HSE06 with spin–orbit coupling gives p-type carriers in chalcopyrite CuGaTe2 in I-42d a peak τ-scaled power factor σS²/τ at 300 K of 4.9 ×10¹⁰ W/(m K² s), a peak τ-scaled power factor σS²/τ at 600 K of 15 ×10¹⁰ W/(m K² s) and a peak τ-scaled power factor σS²/τ at 900 K of 32 ×10¹⁰ W/(m K² s).

r2SCAN predicts that α-AgSbS2 in C2/c (temp. 300 K) has a force from third-order IFCs as % of that from second-order IFCs at classical thermal displacements of 22, a % of heat-carrying phonon scattering from 4ph processes of 22 and a coherences' conductivity κC as a percentage of total lattice thermal conductivity of 22.